Calculated properties

Interstitial B in bixbyite In2O3 (Ia-3) (charge +3, no free-carrier scattering) was studied in PBEsol (partly with r2SCAN force constants) + T-matrix and Boltzmann transport (remark: the same calculation in r2SCAN missed its lab check on dopants that give free carriers; the defect's scattering is probably a little low), where its κph (T = 300 K, n_def = 1 × 10¹⁷ cm⁻³) equals 12.8 W/m-K, its κ_lat(300 K) at a defect concentration of 1×10¹⁸ cm⁻³ equals 12.7 W/m-K, its κ_lat(300 K) at a defect concentration of 1×10¹⁹ cm⁻³ equals 12.1 W/m-K and its κ_latt(300 K) at a defect concentration of 1×10²⁰ cm⁻³ equals 9.21 W/m-K.

Within CCSD(T)//ωB97X-D3(BJ), the PO2⁺ + OH + 2e⁻ channel in electron ionization of gas-phase PO2(OH) (remark: not checked against measurements) is found to have a thermodynamic threshold (T = 0 K) of 15.23 eV.

Tricarbonyl(trimethylenemethane)ruthenium adsorbed on a full inhibitor layer of benzotriazole (bound by benzotriazole + OH* → C6H4N3* + H2O; 2.1 per nm²) on amorphous SiO2 with 4.1×10¹⁴ OH/cm² (1.45 nm² cell, gas at 10 Pa) was studied in transition-state theory on HSE06-D3(BJ)//r2SCAN+rVV10 (remark: not checked against measurements; one patch of a glass that a learned potential made; the slab has a lower form; with estimated vibrations), where its log10(equilibrium coverage) of the molecularly adsorbed species at 250 °C, as a fraction of sites and with reactions neglected equals -6.3.

the gas-phase reaction AlH2Br → AlH + HBr was studied in r2SCAN-D4//PBE0-D3(BJ) (remark: the same calculation in ωB97M-V missed its lab check), where its 298 K enthalpy of reaction equals 296.2 kJ/mol.

CH3NC(CH3)NCH2 adsorbed on Ni/Si-terminated NiSi(111) was studied in detailed balance with unit sticking on RPBE//rev-vdW-DF2 (remark: the same calculation in rev-vdW-DF2 missed its lab check on binding energies), where its log10(k_des/s⁻¹) at 200 °C equals 1.1, its log10(k_des/s⁻¹) at 300 °C equals 4.3 and its log10(k_des/s⁻¹) at 400 °C equals 6.6.

the gas-phase dissociative electron attachment e⁻ + SiFBr → SiF + Br⁻ was studied in PBE0-D3(BJ)//ωB97X-D3(BJ) (remark: not checked against measurements), where its thermodynamic threshold (T = 0 K) equals 0.65 eV.

an Ni atom inserted into amorphous CaMgSi2O6 (charge -1, Fermi level at mid-gap, mean over cells' lowest sites) was studied in HSE06 on r2SCAN geometries (remark: not checked against measurements; a learned potential made the glass), where its insertion energy relative to an isolated Ni atom equals 0.20 eV.

The reaction [C4H10O3P]H* + Hf(NMe2)4 → [C4H10O3P]Hf(NMe2)3* + HNMe2 (Hf(NMe2)4 = tetrakis(dimethylamido)hafnium) at a full inhibitor layer of butylphosphonic acid (bound by BuPO3H2 → PC4H10O3* + H*; 3.8 per nm²) on clean C54-TiSi2(001) (1.57 nm² cell, gas at 10 Pa) was studied in transition-state theory on rev-vdW-DF2//r2SCAN+rVV10 (remark: not checked against measurements; other bonds change too; the slab has a lower form; with estimated vibrations), where its Arrhenius desorption energy E_des of the gaseous product, T = 250 °C equals 0.73 eV and its log10 of the desorption rate constant of the gaseous product in s⁻¹ at 250 °C equals 11.5.